Computed values

HSE06 predicts that a B interstitial in zinc blende GeSi (F-43m, #216) (remark: this charge state isn't settled) has a B–Si nearest-neighbour bond length for charge -1 of 1.98 Å.
HSE06 predicts that B on C's site in 4H-SiC (P63mc) (on the 2a site with 4 Si neighbours at a mean 1.89 Å) has a B–Si nearest-neighbour bond length for charge +1 of 1.93 Å, a displacement of B from the lattice site in charge state +1 of 0.06 Å, a B–Si nearest-neighbour bond length for charge 0 of 1.92 Å and a displacement of B from the lattice site in charge state 0 of 0.05 Å.